When GeSi7 [P-43m] is calculated with r2SCAN, the hydrostatic piezoelectric coefficient is 0.0 pC/N, the largest piezoelectric shear coefficient is 0.1 pC/N and the largest coupling of a shear thickness vibration is 0.0 %.
When ilmenite-type MgMnO$_{3}$ is calculated with Boltzmann equation in the hybrid HSE06 (remark: without scattering by spins), the ratio of the best direction's lattice thermal conductivity to the worst's at 300 K by the Boltzmann equation in HSE06 is 1.40, the lattice thermal conductivity in its worst direction at 300 K by the Boltzmann equation in HSE06 is 16.74 W/(m K) and the mean lattice thermal conductivity in HSE06 at 300 K is 21.26 W/(m K).
When TmNiGe [Pnma] is calculated with r2SCAN, the density is 9.86 g/cm³, the energy above competing phases is -50 meV/atom and the states at Fermi level is 0.49 per eV per atom.
In the lab, B4C (R-3m) shows a thermal conductivity of 28.8 W/(m K) (ceramic, 298 K). We ran Boltzmann equation in r2SCAN on tetraboron carbide (B$_{4}$C) [Cm] and found that its share of the lattice thermal conductivity that is tunnelling between modes at 300 K by the Boltzmann equation in r2SCAN is 0.21 %, its ratio of the best direction's lattice thermal conductivity to the worst's at 300 K by the Boltzmann equation in r2SCAN is 1.16, its lattice thermal conductivity in its worst direction at 300 K by the Boltzmann equation in r2SCAN is 144.21 W/(m K), its mean width of the phonons, as a share of their frequency, at 300 K by the Boltzmann equation in r2SCAN is 0.18 % and its mean lattice thermal conductivity in r2SCAN at 300 K is 155.0 W/(m K).
In the lab, Ta0.8W0.2 (alloy, Im-3m) shows a Young's modulus of 269 GPa (polycrystal, powder metallurgy, read from smoothed curve). We ran r2SCAN+rVV10 on Ta$_{4}$W [I4/m] and found that its shear modulus is 78 GPa and its Young's modulus is 210 GPa.
When Ni$_{3}$Ga$_{7}$ [Im$\bar{3}$m] is calculated with r2SCAN, the magnetic moment is 0.00 μB/atom.
When Cu2MgIn2S5 [Cm] is calculated with r2SCAN+rVV10, the shear modulus is 24 GPa and the Young's modulus is 66 GPa.
We ran DD-r2SCANH with spin-orbit coupling on Ca$_{3}$PbSe$_{4}$ [Pmmm] and found that its theoretical band gap is 2.24 eV.
When CdInAsS [R3m] is calculated with HSE06+D3, the magnetic moment is 0.00 μB/atom.
We ran r2SCAN on fluorite-type cobalt disilicide [Fm$\bar{3}$m] (spin-orbit: if heavy) and found that its logarithmic mean energy of the phonons that couple in r2SCAN, with any correction for spin-orbit coupling is 27.4 meV, its London penetration depth without defects in r2SCAN, with any correction for spin-orbit coupling is 36 nm, its coherence length without defects in r2SCAN, with any correction for spin-orbit coupling is 1999 nm and its product of λ and the phonons' mean square energy in r2SCAN, with any correction for spin-orbit coupling is 438 meV².
When ilmenite-type zinc tin trioxide is calculated with strained cells' stresses (r2SCAN), the longitudinal modulus, as AMSET was given it is 234 GPa.
When the (01$\bar{1}$1) face of praseodymium oxysulphide (Pr$_{2}$O$_{2}$S) [P$\bar{3}$m1] is calculated with r2SCAN, the surface energy is 0.73 J/m2.